formula  space group  system  method  remark  result
hexagonal ZnWN2  P63/mmc  -  r2SCAN meta-GGA  -  computed spin-orbit-corrected direct band-gap energy 1.77 eV
B2 ZrCo  -  -  r2SCAN meta-GGA  -  lattice vibrational free energy at 50 K 30 meV/atom; lattice vibrational free energy at 100 K 27 meV/atom; lattice vibrational free energy at 200 K 9 meV/atom; lattice vibrational free energy at 298 K -20 meV/atom; lattice vibrational free energy at 600 K -151 meV/atom; lattice vibrational free energy at 1000 K -386 meV/atom
Cu2CdSiTe2S2  C2  holes  HSE06 + SOC  -  maximum power factor divided by relaxation time at 300 K 17 ×10¹⁰ W/(m K² s); maximum power factor divided by relaxation time at 600 K 40 ×10¹⁰ W/(m K² s); maximum power factor divided by relaxation time at 900 K 58 ×10¹⁰ W/(m K² s)
Lu3(SeO3)4F  P63  at 600 K  r2SCAN meta-GGA  -  κ_L ∥ a (within one 100 nm grain) 0.66 W/(m·K); intragranular κ_lat along the b axis (grain size 100 nm) 0.66 W/(m·K); κ_L along c in a single 100 nm grain 1.0 W/(m·K)
GeSeS  P21/c  at 300 K  r2SCAN+rVV10  -  κ-weighted median phonon group velocity for transport along the most conductive direction 1.4 km s⁻¹; τ_median of heat carriers along the axis of largest κ 16 ps
rhombohedral YCuSc4S8  R3m  -  r2SCAN meta-GGA  -  ν of the strongest IR band 229 1/cm; integrated molar absorption coefficient of the strongest IR band 1463 km/mol; total IR intensity 8511 km/mol; frequency of the highest polar LO mode 398 1/cm
KTmS2  R-3m  holes  HSE06 hybrid DFT  -  Seebeck coefficient α for a doping density of 1e+18/cm³ at 600 K 653 μV/K; Seebeck coefficient α for a doping density of 1e+19/cm³ at 600 K 455 μV/K; Seebeck coefficient α for a doping density of 1e+20/cm³ at 600 K 261 μV/K; Seebeck coefficient α for a doping density of 1e+21/cm³ at 600 K 92 μV/K
monoclinic Ti3O3N2  Cm  -  r2SCAN meta-GGA  signs depend on the cell's orientation  linear electrooptic coefficient r23 (ionic term) 5.76 pm/V; linear electrooptic coefficient r53 (ionic term) -3.11 pm/V; linear electrooptic coefficient r33 (ionic term) 3.48 pm/V; linear electrooptic coefficient r42 (ionic term) 1.86 pm/V; linear electrooptic coefficient r31 (ionic term) -1.42 pm/V; linear electrooptic coefficient r62 (ionic term) 1.48 pm/V
tetragonal BaIr2B2  I4/mmm  p-type transport  HSE06 + SOC  -  Seebeck coefficient α for a doping density of 1e+18/cm³ at 600 K 7 μV/K; Seebeck coefficient α for a doping density of 1e+19/cm³ at 600 K 7 μV/K; Seebeck coefficient α for a doping density of 1e+20/cm³ at 600 K 7 μV/K; Seebeck coefficient α for a doping density of 1e+21/cm³ at 600 K 5 μV/K
monoclinic YWO4  C2  -  r2SCAN+U  -  average phonon frequency of the Y atoms 185 1/cm; average phonon frequency of the W atoms 178 1/cm; average phonon frequency of the O atoms 449 1/cm
BiTa7O19  P-6c2  -  r2SCAN meta-GGA  -  static ε_r 51.5
cubic Cu3TaTe4  P-43m  temperature: 300 K  r2SCAN+rVV10  -  wavenumber below which modes carry 50% of the heat in a polycrystal with 100 nm grains 40 1/cm; wavenumber below which modes carry 90% of the heat in a polycrystal with 100 nm grains 87 1/cm